Computed values

a mean-field microkinetic model on optB88-vdW//rev-vdW-DF2 (worse than guessing on published processes) predicts that three-step thermal ALD of Al3Sc on the Al/Sc-terminated (111) surface of Al3Sc with ScI3, Al(N(CH3)2)3 and H2 dosed in that order (doses: 10 Pa for 2 s then 100 Pa for 10 s then 100 Pa for 10 s, with 5 s purges) (remark: this model missed its lab check; saturation is unsure, as dense layers rebuild the surface; no growth of Al3Sc, with solid ScN favoured; that may be false, as this functional puts deposition too far uphill) has a net growth per cycle of aluminum at a deposition temperature of 100 °C of 0.00 atoms/nm² and a net growth per cycle of scandium at a deposition temperature of 100 °C of 0.00 atoms/nm².

r²SCAN predicts that an O atom (bonded to 1 In, 1 Ga and 1 Zn; 3.19 Å from the defect) at an O vacancy holding one H (charge -1; as H on metal; the missing O was bonded to 1 In, 1 Ga and 2 Zn; nearest metals Ga at 2.0 Å, In at 2.1 Å, Zn at 2.3 Å, Zn at 2.4 Å and In at 3.6 Å) in amorphous InGaZnO4 (remark: such values missed their lab check; a learned potential made the glass; it may ionize in a larger cell; metals trap two of the electrons, and in HSE06 such forms are almost never as stable as charge +1) has a nuclear quadrupole coupling constant C_Q of ¹⁷O of 3.81 MHz and an EFG asymmetry parameter η of 0.82.

HSE06 band edges on the r2SCAN+rVV10 line-up gives a short-circuited SrRuO3/BaTiO3/SrRuO3 (001) capacitor with a tetragonal P4mm film and RuO2-terminated electrodes (17 cation planes thick, ending in BaO, cubic perovskite SrRuO3 strained to fit the film, abrupt single-domain model, with Sr in place of all the outermost cations at its top interface, polarized away from the top interface) (remark: this method missed its lab check; sensitive to spin) an electron barrier height for polarization directed away from the interface of 1.52 eV, an n-type Schottky barrier with polarisation pointing towards the interface of 0.73 eV, a hole SBH at the interface on the tail side of the polarization vector of 1.79 eV and a hole SBH at the interface on the head side of the polarization vector of 2.57 eV.

CCSD(T)//ωB97X-D3(BJ) predicts that the electron-induced heterolysis Mo(NH2)3 → Mo(NH2)2⁺ + NH2⁻ in the gas phase (remark: not checked against measurements) has a thermochemical threshold at 0 K of 9.76 eV.